the Zr6CuAs2(10-10) surface in P-62m, #189 (12.8 Å thick film) was studied in HSE06, where its theoretical Eg equals 0.00 eV.
Within PBEsol+DMFT, Ba2V2Ni2AsP3 in C2, #5 is found to have a theoretical Eg of 0.00 eV.
SrEuAg2Cu2Ge4 in C222 was studied in PBEsol+U+SOC, where its theoretical Eg equals 0.00 eV.
BaPtGa in P213, #198 was studied in HISS, where its theoretical Eg equals 0.00 eV.
the Mg4AgCu(100) surface in I422, #97 (13.0 Å thick film) was studied in HSE06, where its theoretical Eg equals 0.00 eV.
Within rMS-RPBEl, the PtAg(010) surface in Pmmn, #59 (9.4 Å thick film) is found to have a theoretical Eg of 0.00 eV.
Within HSE06, the fluorite protactinium dioxide(311) surface (8.1 Å thick film) is found to have a theoretical Eg of 0.00 eV.
Within HSE06, Zr3Ir2RhIn3 in P-62m, #189 is found to have a theoretical Eg of 0.00 eV.
Within r²SCAN+SOC, ZrPt2Si2 in P4/nmm, #129 is found to have a theoretical Eg of 0.00 eV.
Within HSE06, Ir8AgPtCu2 in Imm2, #44 is found to have a theoretical Eg of 0.00 eV.
Within r2SCAN, the HfWO4(110) surface in I41md, #109 (4.8 Å thick film) is found to have a theoretical Eg of 0.27 eV.
Ba3EuTi4O10 in I4/mmm, #139 was studied in HSE06, where its theoretical Eg equals 0.00 eV.
the Hf3ZrN3(11-20) surface in R3m, #160 (4.8 Å thick film) was studied in HSE12s, where its theoretical Eg equals 0.00 eV.
The (110) surface of Zr5Ru4Ni in P4/mmm (6.8 Å film) was studied in r²SCAN+rVV10, where its theoretical Eg equals 0.00 eV.
Cd2Zn2Te3S in Cm, #8 was studied in PBEsol+D3(BJ), where its theoretical Eg equals 0.39 eV.
MgZrAl in P-62m, #189 was studied in HSE06, where its theoretical Eg equals 0.00 eV.
Within r2SCAN, Fe3Co2Ni5 in P2/m, #10 is found to have a theoretical Eg of 0.00 eV.
Within N12-SX, Be2Mg4TeSe2S3 in Cm, #8 is found to have a theoretical Eg of 2.67 eV.
the MgRh2Zn2(100) surface in P4/mbm, #127 (13.8 Å thick film) was studied in PBEsol, where its theoretical Eg equals 0.00 eV.
The (001) surface of FeNi2 in Cmcm (8.7 Å film) was studied in HSE06, where its theoretical Eg equals 0.00 eV.
Within HISS, Ta3W5 in P4/mmm, #123 is found to have a theoretical Eg of 0.00 eV.
the barium hexafluorosilicate(11-20) surface in R-3m, #166 (3.6 Å thick film) was studied in r2SCAN, where its theoretical Eg equals 7.39 eV.
the BaPdGe2(11-20) surface in R-3m, #166 (12.8 Å thick film) was studied in HSE12s, where its theoretical Eg equals 0.00 eV.
Within PBEsol, Zn2Cr3AlSe8 in R-3m, #166 is found to have a theoretical Eg of 0.15 eV.